Sc$_2$InYTe$_2$ (P4mm, No. 99), (001) plane strained biaxially by +0.8% by WC => electronic density of states near the Fermi level (within about 0.2 eV) 0.993 states/eV per atom
PdPt3Zn4 (P4/mmm) by DFT (LDA) => electronic density of states near the Fermi level (within about 0.2 eV) 0.194 states/eV per atom